Computed values

With r2SCAN meta-GGA, we obtain for the strontium magnesium iridium oxide Sr₃MgIrO₆ (R3̄c) a density of 6.41 g/cm³, an energy above competing phases of -6 meV/atom and a cohesive energy of 5.34 eV/atom.
Calculations on the nickel iron aluminum telluride NiFe₂Al₂Te₃ (P3̄m1) with r2SCAN meta-GGA yield a density of 5.41 g/cm³, an energy above competing phases of 113 meV/atom, a cohesive energy of 3.78 eV/atom and a states at Fermi level of 0.27 per eV per atom.
Calculations on InAsTe (Pnma) with rev-vdW-DF2 yield a density of 5.82 g/cm³ and an energy above competing phases of 54 meV/atom. In experiments on InAsTe (cubic), the density is 6.1 g/cm³ (calculated from lattice parameter, X-ray diffraction).
Calculations on the lithium thorium tungsten nitride Li₂ThWN₄ (Pc) with r2SCAN meta-GGA yield a density of 7.05 g/cm³, an energy above competing phases of 74 meV/atom and a cohesive energy of 5.65 eV/atom.
With r2SCAN meta-GGA, we obtain for Ba₂Sr₂NiCrOs₂O₁₂ (R3̄m) a density of 7.59 g/cm³, an energy above competing phases of 5 meV/atom, a cohesive energy of 5.55 eV/atom and a states at Fermi level of 0.29 per eV per atom.
With r2SCAN meta-GGA, we obtain for the rhenium gallium germanide ReGaGe (I4mm) a density of 12.62 g/cm³, an energy above competing phases of 35 meV/atom and a cohesive energy of 4.79 eV/atom.
With r2SCAN meta-GGA, we obtain for the lithium protactinium oxide LiPaO₃ (R3̄c) a density of 7.19 g/cm³, an energy above competing phases of 46 meV/atom and a cohesive energy of 6.66 eV/atom.
With r2SCAN meta-GGA, we obtain for Mn₂CoIr₆Ga₂Ge (Immm) a density of 15.50 g/cm³, an energy above competing phases of 30 meV/atom, a cohesive energy of 5.65 eV/atom and a states at Fermi level of 0.30 per eV per atom.
With r2SCAN meta-GGA, we obtain for BaOs2Si2 (Pnma) a density of 9.49 g/cm³, an energy above competing phases of 378 meV/atom, a cohesive energy of 5.69 eV/atom and a states at Fermi level of 0.62 per eV per atom.
With r2SCAN meta-GGA, we obtain for β-BeO a density of 2.92 g/cm³, an energy above competing phases of 15 meV/atom and a cohesive energy of 6.28 eV/atom. In experiments on BeO (P42/mnm), the density is 2.69 g/cm³ (beta, tetragonal). In experiments on BeO (P63mc), the cohesive energy is 6.07 eV per atom (atomization enthalpy at 298 K, from measured heats, thermochemical cycle).
Calculations on ordered Hg₀.₅Zn₀.₅Te (Ibam) with r2SCAN+rVV10 yield a density of 7.25 g/cm³, an energy above competing phases of 57 meV/atom and a cohesive energy of 2.15 eV/atom.
Calculations on the nickel gallium germanide Ni₃Ga₂Ge (P6/mmm) with r2SCAN meta-GGA yield a density of 7.75 g/cm³, a cohesive energy of 4.22 eV/atom and a states at Fermi level of 0.533 per eV per atom.
Calculations on Mg₄₉Ge₁₇Bi₆Sb₄ (F4̄3m) with r2SCAN meta-GGA yield a density of 3.75 g/cm³, an energy above competing phases of 35 meV/atom and a cohesive energy of 2.62 eV/atom.
With r2SCAN meta-GGA, we obtain for HfAu₂ intermetallic (P6₂22) a density of 17.03 g/cm³, an energy above competing phases of 19 meV/atom, a cohesive energy of 4.98 eV/atom and a states at Fermi level of 0.19 per eV per atom.
With r2SCAN meta-GGA, we obtain for Bi₂OSe₂ (P4/nmm) a density of 8.09 g/cm³, an energy above competing phases of 30 meV/atom and a cohesive energy of 3.20 eV/atom.
With r2SCAN meta-GGA, we obtain for the potassium platinum germanide K₂Pt₂Ge (Immm) a density of 7.40 g/cm³, an energy above competing phases of 29 meV/atom, a cohesive energy of 3.76 eV/atom and a states at Fermi level of 0.44 per eV per atom.
Calculations on InSn intermetallic (P4/mmm) with r2SCAN+rVV10 yield a density of 7.40 g/cm³, an energy above competing phases of 90 meV/atom, a cohesive energy of 2.97 eV/atom and a states at Fermi level of 0.47 per eV per atom.
Calculations on the barium bismuth mercury oxide Ba₂BiHgO₆ (Fm3̄m) with r2SCAN meta-GGA yield a density of 8.23 g/cm³, an energy above competing phases of 75 meV/atom, a cohesive energy of 4.03 eV/atom and a states at Fermi level of 0.21 per eV per atom.
With r2SCAN meta-GGA, we obtain for Ba₄Pb₃Ti₄Nb₄O₂₄ (P3̄m1) a density of 6.66 g/cm³, an energy above competing phases of 67 meV/atom, a cohesive energy of 6.20 eV/atom and a states at Fermi level of 0.23 per eV per atom.
Calculations on the yttrium copper oxide YCu₂O₄ (I4₁/a) with r2SCAN+U yield a density of 6.10 g/cm³ and an energy above competing phases of -42 meV/atom.
Calculations on BiAuO2 (P21/m) with r2SCAN meta-GGA yield a density of 10.36 g/cm³ and a cohesive energy of 3.63 eV/atom.
With r2SCAN meta-GGA, we obtain for the potassium niobium oxide KNbO₂ (P6₃/mmc) a density of 5.39 g/cm³, an energy above competing phases of 20 meV/atom and a cohesive energy of 5.57 eV/atom.
Calculations on Cu2TiSe3 (Pmmn) with r2SCAN+rVV10 yield a density of 5.34 g/cm³, an energy above competing phases of 28 meV/atom and a cohesive energy of 4.28 eV/atom.
Calculations on the sodium lutetium oxide NaLuO₂ (R3̄m) with r2SCAN meta-GGA yield a density of 7.31 g/cm³, an energy above competing phases of -141 meV/atom and a cohesive energy of 5.83 eV/atom.
With r2SCAN meta-GGA, we obtain for CoGa₃ intermetallic (P4₂/mnm) a density of 7.28 g/cm³, an energy above competing phases of -31 meV/atom, a cohesive energy of 3.50 eV/atom and a states at Fermi level of 0.20 per eV per atom.
Calculations on the magnesium zirconium nitride Mg₃Zr₄N₇ (Cmmm) with GGA-PBEsol yield a density of 5.62 g/cm³, an energy above competing phases of 1 meV/atom and a states at Fermi level of 0.08 per eV per atom.
With r2SCAN meta-GGA, we obtain for Zr₂Nb₂In intermetallic (P4/mmm) a density of 7.74 g/cm³, an energy above competing phases of 56 meV/atom, a cohesive energy of 5.47 eV/atom and a states at Fermi level of 1.03 per eV per atom.
Calculations on CaMg₂Hg₆ intermetallic (P3̄m1) with GGA-PBEsol yield a density of 10.57 g/cm³, an energy above competing phases of 38 meV/atom and a states at Fermi level of 0.36 per eV per atom.
Calculations on monoclinic Dy₂O₃ with r2SCAN meta-GGA yield a density of 9.04 g/cm³ and an energy above competing phases of 29 meV/atom. Experimentally, Dy2O3 (Ia-3) has a density of 8.16 g/cm³.
With GGA-PBEsol, we obtain for Mg₃Zr₉C₂N₁₀ (P3̄m1) a density of 6.28 g/cm³, an energy above competing phases of -9 meV/atom and a states at Fermi level of 0.14 per eV per atom.
With r2SCAN meta-GGA, we obtain for the zirconium niobium nitride Zr₆NbN₈ (Fm3̄m) a density of 6.69 g/cm³, an energy above competing phases of 26 meV/atom, a cohesive energy of 7.03 eV/atom and a states at Fermi level of 0.26 per eV per atom.
Calculations on MgAgSb (F-43m) with r2SCAN meta-GGA yield a density of 6.11 g/cm³, an energy above competing phases of 20 meV/atom, a cohesive energy of 2.64 eV/atom and a states at Fermi level of 0.12 per eV per atom.